DFT results

| formula | space group | functional | result | experiment |
|---|---|---|---|---|
| elpasolite-type K2NaGaF6 | Fm-3m | HSE | theoretical Eg (direct) 8.54 eV; mass per unit volume 3.31 g/cm^3; energy above the convex hull of competing phases -35 meV atom⁻¹ | - |
| Rb2CoPdCl6 | P4/mmm | r2SCAN+U+rVV10 | theoretical Eg (direct) 0.99 eV | - |
| Tl3VSe4 | I-43m | GGA-PBE | theoretical Eg (direct) 1.63 eV | - |
| Rb3AlC8Cl6 | P1 | r2SCAN+rVV10 | theoretical Eg (direct) 0.13 eV | - |
| Mn2VO4 | Imma | r2SCAN+U | theoretical Eg (direct) 0.54 eV | - |
| TlLa2Cl7 | C2/m | HSE | theoretical Eg (direct) 4.68 eV; mass per unit volume 4.50 g/cm^3 | - |
| Sr(NO2)2 | P-1 | HSE | theoretical Eg (direct) 4.55 eV; mass per unit volume 2.44 g/cm^3; energy above the convex hull of competing phases 152 meV atom⁻¹ | Sr(NO2)2 (phase not stated): density = 2.8 g/cm³ (298 K) |
| RbCdIn2P3 | P63/mmc | HSE | theoretical Eg (direct) 0.59 eV | - |
| RbAlBr4 | Pnma | r2SCAN+rVV10 | theoretical Eg (direct) 4.93 eV | - |
| Bi3InSe6 | P21/m | r2SCAN+rVV10 | theoretical Eg (direct) 1.10 eV | - |
| IrPSe | Pca21 | HSE06+D3 | theoretical Eg (direct) 2.98 eV; theoretical electronic band gap Eg with SOC included 2.01 eV; mass per unit volume 10.61 g/cm^3; energy above the convex hull of competing phases -183 meV atom⁻¹ | IrPSe (pyrite type, P213): density = 10.3 g/cm³ (298 K, ordered, X-ray density) |
| Ba4SnSbI | Imma | HSE | theoretical Eg (direct) 0.43 eV | - |